Calculated properties

benzene chromium tricarbonyl (P21/m), under 1 GPa pressure
functional: LDA
remark: doubtful
reciprocal of the direction-averaged inverse hole effective mass: 9.150 m_0